DFT results

When ZnSnMg2O4 (P2/m) (at p = 8 GPa) is calculated with BLYP+D3, the hole effective mass (harmonic mean over directions) is 1.133 m_e.
We ran r²SCAN+rVV10 on IrFeTaTi (F-43m) and found that its density of electronic states g(E) within roughly 0.2 eV on either side of the Fermi level is 0.610 states/eV per atom, its average Fermi velocity is 3.549 10⁵ m/s, its spin polarization ratio near the Fermi energy is 46.65 % and its maximum site-projected spin moment is 2.054 μ_B.
We ran rev-vdW-DF2 on Ge3Sn2S3Se7 (P3m1) and found that its V/N is 23.2 Å3/atom.
We ran GGA-PBEsol on VNbSi3C5 (P3m1) and found that its V/N is 11.2 Å3/atom.